Simulation summary

pyrite-type magnesium dioxide, Au on the Mg site (Au_Mg), 1 of 16 replaced by optB86b-vdW → total magnetic moment per cell 0.999 Bohr magnetons, largest local spin magnetic moment μ_spin 0.457 Bohr magnetons
rhombohedral Ca2Ni6GeC (No. 166) by HSE06 hybrid DFT → density of states N(E) averaged over approximately E_F ± 0.4 eV 0.352 states/eV per atom